| formula | symmetry | method | wavelength (dip in reflectance) [nm] | reflectance (dip in reflectance) [%] |
|---|---|---|---|---|
| Y3Ni2In3 | P-62m | DFT-r2SCAN | 390 | 45 |
| Ba2MgPd4Bi3 | P-4m2 | r2SCAN+rVV10 | 480 | 33 |
| CaZnIn3 | I4mm | DFT-r2SCAN | 570 | 61 |
| La8P3OSe4 | R-3m | r2SCAN+rVV10 | 660 | 7 |
| Ca2CoZnC | P4/mmm | DFT-r2SCAN | 740 | 42 |
| NbNiIrGa | I-4m2 | DFT-r2SCAN | 430 | 51 |
| BaScP | P4/nmm | r2SCAN+rVV10 | 690 | 21 |
| Sc6Ga2C | Fm-3m | DFT-r2SCAN | 460 | 40 |
| NbSe3 | Cmcm | r2SCAN+rVV10 | 500 | 31 |
| BaNiRuAs2 | I-4m2 | DFT-r2SCAN | 520 | 35 |
| NiRh4 | Immm | DFT-r2SCAN | 410 | 73 |
| ordered Ba0.5Sr0.5ZnGe | P-3m1 | DFT-r2SCAN | 440 | 34 |
| K8CaTe6 | I-42m | r2SCAN+rVV10 | 600 | 10 |
| EuCoOSe | P63mc | DFT-r2SCAN | 580 | 13 |
| Zr4Zn | I4/m | DFT-r2SCAN | 390 | 53 |
| ScNi2Al3 | P6/mmm | DFT-r2SCAN | 420 | 38 |
| AgAuTe4 | P2/c | r2SCAN+rVV10 | 660 | 52 |
| Sr2InN | Cmcm | r2SCAN+rVV10 | 570 | 35 |
| KSn2I6 | C2/m | r2SCAN+rVV10 | 520 | 13 |
| Sr2PtZn2 | C2/m | DFT-r2SCAN | 530 | 48 |
| MnCoRhSb | F-43m | DFT-r2SCAN | 430 | 42 |
| MgPdAl2 | Cmcm | DFT-r2SCAN | 500 | 51 |
| Zr2VAu | P4/mmm | DFT-r2SCAN | 440 | 45 |
| CuIn2AsS2 | I-4m2 | DFT-r2SCAN | 660 | 25 |
| Ba2Au6AlSi | Immm | DFT-r2SCAN | 460 | 40 |
| Ba3Bi2InO9 | P-3m1 | DFT-r2SCAN | 620 | 10 |
| Sc2PtCu | P4/mmm | DFT-r2SCAN | 410 | 25 |
| Y2Ni2Cu | Immm | DFT-r2SCAN | 660 | 53 |
| ordered Ba0.5Sr0.5Mg | P4/mmm | DFT-r2SCAN | 670 | 49 |
| Ba2Sb2As | Immm | r2SCAN+rVV10 | 480 | 45 |
| Sc4C2SbTe | P-6m2 | DFT-r2SCAN | 670 | 40 |
| Y3InN2 | P63/mmc | DFT-r2SCAN | 440 | 24 |